| crystal | symmetry | case | functional | result |
|---|---|---|---|---|
| Si2N2O | Cmc21 | vacancy of O next to interstitial H, charge -2, C1 symmetry | HSE06 at r2SCAN's lattice | bond length H-Si (at the defect) 1.556 Å |
| diamond cubic silicon | - | silver–hydrogen complex (Ag<sub>Si</sub>–H<sub>i</sub>), Cs-symmetric defect, net charge -1 | RPBE at r2SCAN's lattice | bond length H-Si (at the defect, 64-site cell, one k-point) 1.559 Å |
| alpha-quartz SiO2 | P3221 | vacancy of O next to interstitial H, charge -1, C1 symmetry | RPBE at r2SCAN's lattice | bond length H-Si (at the defect) 1.525 Å |